DFT results

NpInCdCl6 [P-31c, #163]
functional: r²SCAN+U
atomic volume: 32.4 A^3/atom

TbTmAg2O4 [P-3m1]
functional: DFT (r2SCAN)
formation energy per atom: -2.52 eV atom⁻¹

GdNaCs2Cl6 double perovskite
functional: r²SCAN+rVV10
calculated energy gap: 4.43 eV

CaAg2Ga6 [Immm]
functional: DFT (r2SCAN)
ε2 at 0.5 eV excluding the intraband (Drude) term: 50
ε2 at 0.75 eV excluding the intraband (Drude) term: 38
ε2 at 1 eV excluding the intraband (Drude) term: 30
ε2 at 1.25 eV excluding the intraband (Drude) term: 23
ε2 at 1.5 eV excluding the intraband (Drude) term: 29
ε2 at 2 eV excluding the intraband (Drude) term: 30

VSrF7 [P21/m, #11]
functional: DFT (r2SCAN)
pressure coefficient of the band gap dE_g/dP: -15.7 meV/GPa
calculated ∂Eg/∂(ln V): 0.88 eV
calculated V(∂Eg^dir/∂V): 0.42 eV
bulk modulus of elasticity: 56.3 GPa

Y4Te3S [Cmmm, #65]
functional: r²SCAN+rVV10
formation energy per atom: -1.73 eV atom⁻¹

GaCd2AgSe2S2 [Cm, #8]
functional: r²SCAN+rVV10
second-order elastic constant C44: 16.5 GPa
second-order elastic constant C55: 17.7 GPa
second-order elastic constant C66: 11.7 GPa
second-order elastic constant C15: 9.8 GPa
second-order elastic constant C25: -2.8 GPa
second-order elastic constant C35: -1.9 GPa

BiInPt [F-43m, #216]
functional: DFT (r2SCAN)
atomic volume: 24.2 A^3/atom

PmPr2K3O6 [C2/m, #12]
functional: r²SCAN shifted to the HSE06 gap
refractive index along c* at a wavelength of 589 nm: 1.81
a-axis refractive index at 589 nm: 1.91
refractive index at 589 nm for light polarized along b: 1.91

Au4Pd3Sr2 [Fmmm, #69]
functional: DFT (r2SCAN)
ε2 at 0.5 eV excluding the intraband (Drude) term: 17
ε2 at 0.75 eV excluding the intraband (Drude) term: 27
ε2 at 1 eV excluding the intraband (Drude) term: 30
ε2 at 1.25 eV excluding the intraband (Drude) term: 28
ε2 at 1.5 eV excluding the intraband (Drude) term: 28
ε2 at 2 eV excluding the intraband (Drude) term: 19

MgCo4P12O36 [P1]
functional: r²SCAN+U
calculated direct band gap: 0.22 eV

Ga4YLa2 [Immm, #71]
functional: DFT (r2SCAN)
formation energy per atom: -0.71 eV atom⁻¹